DFT results

| crystal | method | remark | result |
|---|---|---|---|
| the gas-phase reaction WOBr4 + NH3 → WOBr3(NH2) + HBr | transition-state theory on PBE0-D3(BJ)//ωB97M-V | not checked against measurements; the barrier from the reactants' complex may be much higher | decadic logarithm of the rate per molecule (s⁻¹) at T = 200 °C with 100 Pa of the co-reactant -3.6; decadic logarithm of the rate per molecule (s⁻¹) at T = 300 °C with 100 Pa of the co-reactant -2.6; decadic logarithm of the rate per molecule (s⁻¹) at T = 400 °C with 100 Pa of the co-reactant -1.8 |
| AlH(N(CH3)2)2 on the Al/Ni-terminated NiAl(110) surface | detailed balance with unit sticking on rev-vdW-DF2 | this method missed its lab check on binding energies | log10 k_des (s⁻¹) at 200 °C -8.1; log10 k_des (s⁻¹) at 300 °C -3.3; log10 k_des (s⁻¹) at 400 °C 0.0 |